low-density non-crystalline InGaZnO4 (mass density 4.75 g/cm³), O atom (bonded to 3 In and 1 Ga; to 3 In without the defect; 2.45 Å from the defect) at an O vacancy (charge +2; the missing O was bonded to 1 In, 1 Ga and 1 Zn; nearest metals Ga at 2.1 Å, In at 2.5 Å, Zn at 2.5 Å, In at 3.3 Å and Ga at 3.4 Å)
functional: r²SCAN
remark: such values missed their lab check; a learned potential made the glass
quadrupole coupling C_Q of ¹⁷O: 2.21 MHz
field-gradient asymmetry η: 0.66

the gas-phase reaction Co(CO)2(NO)(PEt3) → Co(CO)(NO)(PEt3) + CO
functional: a collision-limit estimate on r2SCAN-D4//PBE0-D3(BJ)
remark: not checked against measurements; the functionals disagree widely; the program warned about an electronic state
log10 of an upper bound on the high-pressure rate constant in s⁻¹ (200 °C): -4.9
log10 of an upper bound on the high-pressure rate constant in s⁻¹ (300 °C): -0.8
log10 of an upper bound on the high-pressure rate constant in s⁻¹ (400 °C): 2.1

cubic Al (aluminum) in Fm-3m, under uniaxial compression along [110], all other stress components relaxed
functional: r²SCAN
remark: past the peak, where the crystal may have given way; past the first instability in r2SCAN
strain energy (at 25.5% compressive strain): 1227.0 meV/atom

α-cristobalite SiO2(101) with 4.9 single Si-OH groups per nm², reaction O-H* + Hf(NEt2)4 → O-Hf(NEt2)3* + HNEt2 (first ligand exchange), 1.63 nm² slab cell
functional: r2SCAN+rVV10
remark: not checked against measurements; other bonds change too
reaction energy (from the separated reactants to the separated products): -2.78 eV

the reaction cyclo[CCCHCHCHCH]* → cyclo[CCCCHCHCH]* + H* on Rh(211)
functional: harmonic transition-state theory on optB88-vdW//rev-vdW-DF2
remark: the same calculation in rev-vdW-DF2 missed its lab check on barriers
log10 of the forward rate constant in s⁻¹ (200 °C): 4.1
log10 of the forward rate constant in s⁻¹ (300 °C): 5.7
log10 of the forward rate constant in s⁻¹ (400 °C): 6.9
log10 of the backward rate constant in s⁻¹ (300 °C, per site at unit coverages): 6.1

the reaction Al(N(CH3)2)Br* → Al(N(CH3)2)* + Br* on Al/Sc-terminated Al3Sc(111)
functional: rev-vdW-DF2
remark: this method missed its lab check
activation barrier from the adsorbed reactant: 0.40 eV

zinc-blende SiGe in F-43m, vacancy of Ge next to interstitial F, an ordered alloy, charge -2, spin 1/2, about Cs symmetry, nucleus: Si with 4 Ge at 2.40 Å, 6.13 Å from the atom with the most spin, mean of 2 alike
functional: DD-PBE0 on HSE06 geometries
remark: the isotropic part lacks core polarization
isotropic ²⁹Si hyperfine coupling a: -12.0 MHz
axial ²⁹Si hyperfine coupling b (A∥ = a + 2b): -1.19 MHz

a-SiBCN containing 8 at.% H (Si28B24N54C8H10 cell), one HF molecule, at the minimum-energy site of one simulation cell, centre 2.08 Å from the closest atom of the guest-free glass, closest contact H···N = 1.63 Å
functional: PBE0-D3(BJ) on r2SCAN+rVV10 geometries
remark: not checked against measurements; the glass is a bond-switching model; for the intact gas, which may also react with the glass
solution energy (from the free gas, negative if bound): -0.62 eV

reaction Ti(N(CH3)2)4* → Ti(N(CH3)2)3* + N(CH3)2* on Si-terminated C54-TiSi2(111) precovered with 17.6 Ti per nm², simulation cell of 1.82 nm² in the surface plane
functional: harmonic transition-state theory on optB88-vdW//rev-vdW-DF2
remark: the same calculation in rev-vdW-DF2 missed its lab check on clean surfaces' barriers; the program warned about an electronic state; the barrier may be too high, as the path starts above the reactants' lowest state; may be too fast, as any rise to the separated fragments isn't counted
log10 of the forward rate constant in s⁻¹ (200 °C): 8.1
log10 of the forward rate constant in s⁻¹ (300 °C): 8.7
log10 of the forward rate constant in s⁻¹ (400 °C): 9.1

gaseous SiF4(NH2Me)
functional: PBE0-D3(BJ)
dipole moment: 6.28 D
HOMO energy: -9.79 eV
theoretical HOMO-LUMO gap: 9.06 eV
zero-point energy: 213.3 kJ/mol
standard entropy at 298 K: 373 J/(mol K)
harmonic wavenumber of the strongest infrared band: 860 cm-1

cubic Cu (copper) in Fm-3m, pair of substitutional Mg and S atoms on the Cu sublattice, 108-site supercell, pair separation 2.63 Å, lattice-site separation 2.53 Å, 4 common host neighbors
functional: r²SCAN
shortest S-Cu distance: 2.43 Å
displacement of S off the lattice site: 0.15 Å

bare W(110), reaction Hf(OtBu)4 → C16H35HfO4* + H* (by C-H scission; Hf(OtBu)4 = tetrakis(tert-butoxo)hafnium) at a full inhibitor layer of bis(dimethylamino)dimethylsilane (bound by SiMe2(NMe2)2 → SiC4H12N* + C2H6N*; 1.3 per nm²), 1.48 nm² cell
functional: rev-vdW-DF2//r2SCAN+rVV10
remark: not checked against measurements; the inhibitors move aside, over an unknown barrier
transition-state energy (relative to the separated reactants): 0.94 eV
activation barrier (from the adsorbed state): 1.70 eV
shift of the transition-state energy by the inhibitor (inhibited less uninhibited surface, each at its best site): 3.16 eV
reaction energy (from the separated reactants to the adsorbed products): 0.13 eV

a free-standing (101) film of 5 cation layers cut from tetragonal (P42/nmc) HfO2, indexed on a 3.6 × 3.6 × 5.2 Å cell, with 3 H2O taken up on each face per 45 Å² cell
functional: r2SCAN+rVV10
remark: not checked against measurements; it may have no barrier to the lower form; only metastable
energy relative to the bulk monoclinic (P21/c) phase and free H2O at 0 K: 136.6 meV per cation
energy above the lowest structure found for this film: 24 meV per cation

orthorhombic NiSi (nickel monosilicide) in Pnma, phosphorus atoms randomly occupying silicon lattice sites, 6.2 defects per 100 lattice sites, i.e. 12% of the Si sublattice
functional: r2SCAN on PBEsol geometries
rough share of the projected density of states at the Fermi level (on Ni): 80 %
rough share of the projected density of states at the Fermi level (on Si): 16 %
rough share of the projected density of states at the Fermi level (on P): 4 %

the reaction Al(N(CH3)2)Cl2* → AlCl2* + N(CH3)2* on Al-terminated θ-CuAl2(001)
functional: harmonic transition-state theory on rev-vdW-DF2
remark: this method missed its lab check on barriers
log10 of the forward rate constant in s⁻¹ (200 °C): 3.4
log10 of the forward rate constant in s⁻¹ (300 °C): 5.1
log10 of the forward rate constant in s⁻¹ (400 °C): 6.4
log10 of the backward rate constant in s⁻¹ (300 °C, per site at unit coverages): 8.5
log10 of the reaction probability per collision from the gas (300 °C): 0.0

3C-silicon carbide, F-on-C substitution (F_C), 3C polytype, charge +2, spin 1/2, about C3v symmetry, nucleus: Si with 1 F at 1.82 Å and 3 C at 1.83 Å, 3.54 Å from the atom with the most spin
functional: r2SCAN on HSE06 geometries
remark: probably depends on the cell's size; the isotropic part lacks core polarization
isotropic ²⁹Si hyperfine coupling a: -12.0 MHz
axial ²⁹Si hyperfine coupling b (A∥ = a + 2b): -5.33 MHz